DFT results

Q: What does hybrid DFT (HSE06) give for ZrOTe (space group P4/nmm)?
A: The computed band gap E_g is 1.29 eV.

Q: What does r2SCAN+U give for CoSO4 (space group I-4)?
A: The computed band gap E_g is 4.05 eV.